Computed values

compound & symmetry & method & result \\
\hline
orthorhombic Ba$_{2}$GaAsTe$_{5}$ & Cmc2$_{1}$ & r2SCAN+rVV10 & absolute value of the nuclear quadrupole coupling constant of arsenic 55.7 MHz; maximum arsenic nuclear quadrupole resonance (NQR) frequency 29.1 MHz \\
SrLaCu3 & Cmcm & DFT (r2SCAN) & absolute value of the nuclear quadrupole coupling constant of lanthanum 12.0 MHz; maximum lanthanum nuclear quadrupole resonance (NQR) frequency 2.57 MHz \\
TiCrB & C2/m & DFT (r2SCAN) & absolute value of the nuclear quadrupole coupling constant of chromium 10.9 MHz; maximum chromium nuclear quadrupole resonance (NQR) frequency 5.71 MHz; electric field gradient V$_{zz}$ at B -0.17 ×10²¹ V/m²; asymmetry parameter of the electric field gradient at B 0.41; absolute value of the nuclear quadrupole coupling constant of boron 0.169 MHz; maximum boron nuclear quadrupole resonance (NQR) frequency 0.087 MHz \\
MoFe2ZnN & P4/mmm & DFT (r2SCAN) & absolute value of the nuclear quadrupole coupling constant of nitrogen 1.32 MHz; maximum nitrogen nuclear quadrupole resonance (NQR) frequency 0.994 MHz \\
tetragonal La$_{5}$Ge$_{2}$As & I4/mcm & DFT (r2SCAN) & absolute value of the nuclear quadrupole coupling constant of arsenic 3.83 MHz; maximum arsenic nuclear quadrupole resonance (NQR) frequency 1.91 MHz \\
monoclinic RbHgZnCl$_{5}$ & C2/c & r2SCAN+rVV10 & absolute value of the nuclear quadrupole coupling constant of zinc 3.69 MHz; maximum zinc nuclear quadrupole resonance (NQR) frequency 1.02 MHz \\
triclinic KGdCl$_{4}$ & P$\bar{1}$ & r2SCAN+rVV10 & absolute value of the nuclear quadrupole coupling constant of gadolinium 301 MHz; maximum gadolinium nuclear quadrupole resonance (NQR) frequency 166 MHz \\
orthorhombic SrPdZn$_{2}$Si & Imm2 & DFT (r2SCAN) & absolute value of the nuclear quadrupole coupling constant of palladium 116 MHz; maximum palladium nuclear quadrupole resonance (NQR) frequency 31.6 MHz; electric field gradient V$_{zz}$ at Si 2.22 ×10²¹ V/m²; asymmetry parameter of the electric field gradient at Si 0.01 \\
rhombohedral Ba$_{2}$PdAl$_{2}$ & R$\bar{3}$m & DFT (r2SCAN) & absolute value of the nuclear quadrupole coupling constant of palladium 46.7 MHz; maximum palladium nuclear quadrupole resonance (NQR) frequency 14.0 MHz; electric field gradient V$_{zz}$ at Al 2.43 ×10²¹ V/m²; asymmetry parameter of the electric field gradient at Al 0.00; absolute value of the nuclear quadrupole coupling constant of aluminum 8.63 MHz; maximum aluminum nuclear quadrupole resonance (NQR) frequency 2.59 MHz \\
monoclinic NiGeS$_{3}$ & C2/m & r2SCAN+rVV10 & absolute value of the nuclear quadrupole coupling constant of germanium 2.15 MHz; maximum germanium nuclear quadrupole resonance (NQR) frequency 0.358 MHz \\
tetragonal Mg$_{30}$CoCrO$_{32}$ & P4/mmm & r2SCAN+U & absolute value of the nuclear quadrupole coupling constant of chromium 3.85 MHz; maximum chromium nuclear quadrupole resonance (NQR) frequency 1.92 MHz \\
SrCa2WO6 & R-3 & DFT (r2SCAN) & absolute value of the nuclear quadrupole coupling constant of calcium 3.56 MHz; maximum calcium nuclear quadrupole resonance (NQR) frequency 0.762 MHz; electric field gradient V$_{zz}$ at W -7.37 ×10²¹ V/m²; asymmetry parameter of the electric field gradient at W 0.00; electric field gradient V$_{zz}$ at O -1.27 ×10²¹ V/m²; asymmetry parameter of the electric field gradient at O 0.46 \\
CaZnIrO5 & C2/c & DFT (r2SCAN) & absolute value of the nuclear quadrupole coupling constant of zinc 14.0 MHz; maximum zinc nuclear quadrupole resonance (NQR) frequency 4.16 MHz \\
triclinic K$_{2}$InVCl$_{6}$ & P$\bar{1}$ & r2SCAN+U+rVV10 & absolute value of the nuclear quadrupole coupling constant of indium 49.7 MHz; maximum indium nuclear quadrupole resonance (NQR) frequency 7.70 MHz; electric field gradient V$_{zz}$ at V -8.58 ×10²¹ V/m²; asymmetry parameter of the electric field gradient at V 0.30; absolute value of the nuclear quadrupole coupling constant of vanadium 10.8 MHz; maximum vanadium nuclear quadrupole resonance (NQR) frequency 2.29 MHz \\
CuAu2Zn & I-4m2 & DFT (r2SCAN) & absolute value of the nuclear quadrupole coupling constant of zinc 1.32 MHz; maximum zinc nuclear quadrupole resonance (NQR) frequency 0.397 MHz \\
orthorhombic Zr$_{3}$Co$_{2}$Ru & Cmmm & DFT (r2SCAN) & absolute value of the nuclear quadrupole coupling constant of ruthenium 15.1 MHz; maximum ruthenium nuclear quadrupole resonance (NQR) frequency 4.09 MHz \\
triclinic C$_{12}$H$_{17}$ClN$_{4}$O & P$\bar{1}$ & r2SCAN+rVV10 & absolute value of the nuclear quadrupole coupling constant of chlorine 68.3 MHz; maximum chlorine nuclear quadrupole resonance (NQR) frequency 34.4 MHz \\
CsNa3U4Mo2O20 & P-1 & DFT (r2SCAN) & absolute value of the nuclear quadrupole coupling constant of molybdenum 4.80 MHz; maximum molybdenum nuclear quadrupole resonance (NQR) frequency 1.28 MHz \\
orthorhombic ScZrZnIn & Pmmm & DFT (r2SCAN) & absolute value of the nuclear quadrupole coupling constant of zirconium 4.81 MHz; maximum zirconium nuclear quadrupole resonance (NQR) frequency 1.29 MHz; electric field gradient V$_{zz}$ at Zn -5.09 ×10²¹ V/m²; asymmetry parameter of the electric field gradient at Zn 0.51; absolute value of the nuclear quadrupole coupling constant of zinc 15.0 MHz; maximum zinc nuclear quadrupole resonance (NQR) frequency 4.30 MHz \\
tetragonal GaGe$_{2}$Bi & I$\bar{4}$2d & r2SCAN+rVV10 & absolute value of the nuclear quadrupole coupling constant of germanium 71.5 MHz; maximum germanium nuclear quadrupole resonance (NQR) frequency 11.6 MHz; electric field gradient V$_{zz}$ at Bi -0.08 ×10²¹ V/m²; asymmetry parameter of the electric field gradient at Bi 0.00; absolute value of the nuclear quadrupole coupling constant of bismuth 0.832 MHz; maximum bismuth nuclear quadrupole resonance (NQR) frequency 0.139 MHz \\
monoclinic Sr$_{2}$AmRuO$_{6}$ & P2$_{1}$/c & DFT (r2SCAN) & absolute value of the nuclear quadrupole coupling constant of ruthenium 54.4 MHz; maximum ruthenium nuclear quadrupole resonance (NQR) frequency 14.9 MHz \\
rhombohedral Sc$_{4}$CoPd$_{2}$Ag & R$\bar{3}$m & DFT (r2SCAN) & absolute value of the nuclear quadrupole coupling constant of palladium 6.14 MHz; maximum palladium nuclear quadrupole resonance (NQR) frequency 1.84 MHz; electric field gradient V$_{zz}$ at Ag -1.87 ×10²¹ V/m²; asymmetry parameter of the electric field gradient at Ag 0.00 \\
trigonal ZnV$_{2}$O$_{6}$ (zinc metavanadate) & P$\bar{3}$1m & DFT (r2SCAN) & absolute value of the nuclear quadrupole coupling constant of vanadium 0.495 MHz; maximum vanadium nuclear quadrupole resonance (NQR) frequency 0.106 MHz; electric field gradient V$_{zz}$ at O 3.07 ×10²¹ V/m²; asymmetry parameter of the electric field gradient at O 0.27; absolute value of the nuclear quadrupole coupling constant of oxygen 1.90 MHz; maximum oxygen nuclear quadrupole resonance (NQR) frequency 0.563 MHz \\
rhombohedral LuPt$_{2}$Cu$_{3}$ & R3m & DFT (r2SCAN) & absolute value of the nuclear quadrupole coupling constant of copper 23.3 MHz; maximum copper nuclear quadrupole resonance (NQR) frequency 13.2 MHz \\
orthorhombic CaVO$_{3}$ & Pnma & r2SCAN+U & absolute value of the nuclear quadrupole coupling constant of vanadium 5.04 MHz; maximum vanadium nuclear quadrupole resonance (NQR) frequency 0.966 MHz \\
monoclinic Rb$_{2}$Ni$_{2}$PuS$_{4}$ & C2/m & DFT (r2SCAN) & absolute value of the nuclear quadrupole coupling constant of nickel 19.6 MHz; maximum nickel nuclear quadrupole resonance (NQR) frequency 9.84 MHz \\
orthorhombic TaNbBeB & Amm2 & DFT (r2SCAN) & absolute value of the nuclear quadrupole coupling constant of niobium 27.6 MHz; maximum niobium nuclear quadrupole resonance (NQR) frequency 4.60 MHz; electric field gradient V$_{zz}$ at Be 0.10 ×10²¹ V/m²; asymmetry parameter of the electric field gradient at Be 0.28; absolute value of the nuclear quadrupole coupling constant of beryllium 0.130 MHz; maximum beryllium nuclear quadrupole resonance (NQR) frequency 0.066 MHz \\
orthorhombic Ti$_{2}$PdAu$_{2}$ & Cmcm & DFT (r2SCAN) & absolute value of the nuclear quadrupole coupling constant of palladium 70.6 MHz; maximum palladium nuclear quadrupole resonance (NQR) frequency 20.6 MHz \\
rhombohedral Mg$_{2}$AlSbO$_{6}$ & R3 & DFT (r2SCAN) & absolute value of the nuclear quadrupole coupling constant of antimony 7.53 MHz; maximum antimony nuclear quadrupole resonance (NQR) frequency 2.26 MHz \\
monoclinic La$_{2}$RuAl & Cm & DFT (r2SCAN) & absolute value of the nuclear quadrupole coupling constant of aluminum 12.0 MHz; maximum aluminum nuclear quadrupole resonance (NQR) frequency 3.26 MHz \\
ScTi3Zn4 & P4/mmm & DFT (r2SCAN) & absolute value of the nuclear quadrupole coupling constant of zinc 2.77 MHz; maximum zinc nuclear quadrupole resonance (NQR) frequency 0.828 MHz \\
tetragonal RbAlSi & P4/nmm & DFT (r2SCAN) & absolute value of the nuclear quadrupole coupling constant of aluminum 1.47 MHz; maximum aluminum nuclear quadrupole resonance (NQR) frequency 0.441 MHz; electric field gradient V$_{zz}$ at Si -1.15 ×10²¹ V/m²; asymmetry parameter of the electric field gradient at Si 0.00 \\